Calculated properties

## rhombohedral sodium hexafluoroantimonate (NaSbF6) (R-3, #148)
HSE06 hybrid DFT results
calculated bandgap energy: 7.8 eV

## monoclinic MgB12H9 (C2, #5)
r2SCANh results
calculated bandgap energy: 4.3 eV

## tetragonal manganese selenide (MnSe) (P4/nmm, #129)
r2SCAN meta-GGA results
calculated bandgap energy: 1.8 eV
lab value: MnSe (NaCl type, Fm-3m): band gap 2.5 eV

## hexagonal Ce2Co12P7 (P-6, #174)
r2SCAN meta-GGA results
calculated bandgap energy: 0.0 eV

## triclinic Na4CaCd3Zr2O10 (P-1, #2)
PBE0 results
calculated bandgap energy: 4.8 eV

## orthorhombic BiMnRhSe4 (Pnma, #62)
r2SCAN+rVV10 results
calculated bandgap energy: 0.5 eV

## orthorhombic Y4O5 (I2_12_12_1, #24)
r2SCAN+rVV10 results
calculated bandgap energy: 0.4 eV

## WRhP (Pnma), no spin
r2SCAN+rVV10 results
calculated bandgap energy: 0.0 eV

## cubic In2Tc2O7 (Fd-3m, #227)
r2SCAN meta-GGA results
calculated bandgap energy: 0.7 eV

## orthorhombic PtGeO4 (Cmmm, #65), no spin
r2SCAN meta-GGA results
calculated bandgap energy: 0.0 eV

## monoclinic YbHgO2 (P2/c, #13)
HSEsol results
calculated bandgap energy: 0.7 eV

## trigonal Ge2Sb4Te3 (P-3m1, #164)
r2SCAN+D4 results
calculated bandgap energy: 0.0 eV

## triclinic Ga25Al12B36 (P-1, #2), no spin
r2SCAN meta-GGA results
calculated bandgap energy: 0.0 eV

## monoclinic CoMnBO5 (P2_1/c, #14)
r2SCAN meta-GGA results
calculated bandgap energy: 0.9 eV

## monoclinic Rb6Co2O7 (P2_1/c, #14)
HSE06 hybrid DFT results
calculated bandgap energy: 3.2 eV

## orthorhombic CaNb3O6 (Immm, #71)
HSE06 hybrid DFT results
calculated bandgap energy: 0.5 eV

## tetragonal CsCo2O4 (I-4, #82)
r2SCAN+U results
calculated bandgap energy: 1.2 eV

## cubic Si5P6H14 (I2_13, #199)
DD-r2SCANH results
calculated bandgap energy: 8.2 eV

## tetragonal LaAl4 (I4/mmm, #139)
r2SCAN meta-GGA results
calculated bandgap energy: 0.0 eV

## berlinite (aluminum phosphate) (P3_121, #152)
DD-r2SCANH results
calculated bandgap energy: 10.6 eV
lab value: AlPO4 (phase not stated): optical gap 8.1 eV

## monoclinic K10MgSc8GeS20 (P2, #3)
HSE06 hybrid DFT results
calculated bandgap energy: 1.9 eV

## orthorhombic lithium bismuthate (LiBiO3) (Pccn, #56)
G0W0 with spin-orbit coupling results
calculated bandgap energy: 1.8 eV
lab value: optical gap 1.8 eV (diffuse reflectance)

## NaBiO2 (Fdd2)
HSE06 hybrid DFT results
calculated bandgap energy: 2.3 eV

## NiAs-type vanadium monotelluride
HSE06 hybrid DFT results
calculated bandgap energy: 1.1 eV

## orthorhombic Zn2S3 (Pna2_1, #33)
r2SCAN+rVV10 results
calculated bandgap energy: 1.9 eV

## tetragonal SrYAlTiO6 (P4_2/n, #86)
HSE06 hybrid DFT results
calculated bandgap energy: 4.7 eV

## tetragonal Ti2SnO6 (P-42_1m, #113)
r2SCAN+rVV10 results
calculated bandgap energy: 2.2 eV

## orthorhombic Mn2VS4 (Imma, #74)
r2SCAN meta-GGA results
calculated bandgap energy: 0.0 eV

## cubic GdCuCr4S8 (F-43m, #216)
HSE06 hybrid DFT results
calculated bandgap energy: 2.1 eV

## orthorhombic Sr5P2O2 (Pnma, #62)
r2SCAN meta-GGA results
calculated bandgap energy: 1.7 eV

## FeN (P63/mmc)
r2SCAN meta-GGA results
calculated bandgap energy: 0.0 eV

## hexagonal LuY3Cu4Ge4 (P6_3mc, #186)
r2SCAN+rVV10 results
calculated bandgap energy: 0.0 eV